| Compound | Symmetry | System | Theory | Result |
|---|---|---|---|---|
| MoTa$_2$Se$_4$Te$_2$ | P-6m2 | - | r²SCAN+rVV10 | enthalpy of formation -0.71 eV per atom |
| CSi$_5$ | R32 | +1% biaxial strain in the (0001) plane, other dimensions held | GFN1-xTB (tight binding) | strain-induced change in total energy 2.737 meV atom⁻¹; average in-plane stress (tensile positive) 2.449 GPa |
| Pd$_6$Si | P4/mmm | on the lattice of Au6Si | DFT-PBEsol | single-crystal elastic constant C33 123.5 GPa; single-crystal elastic constant C44 27.10 GPa; ν (Hill average) 0.323; longitudinal acoustic velocity (polycrystalline average) 3.559 km s⁻¹; transverse sound velocity v$_t$ of the polycrystalline aggregate 1.821 km s⁻¹; elastic-constant Debye temperature T$_D$ 235.3 K |
| In$_2$VZr$_3$C$_2$ | P3m1 | - | DFT-PBEsol | bulk modulus K 133 GPa |
| FeHfH | Pmma | - | DFT-PBEsol | bulk modulus K 173 GPa |
| MoWY$_2$Si$_2$C | Cm | -2% uniaxial strain along [001] | DFT-r2SCAN | distance from C to its farthest first-shell neighbor 2.012 angstrom; mean transverse normal strain 0.590 % |
| Sn2Mo2S3Se5 | P3m1 | - | r²SCAN+rVV10 | volume per atom 22.3 A^3/atom |
| Ir3Au5 | P4/mmm | - | vdW-DF-C09 | enthalpy of formation 0.41 eV per atom |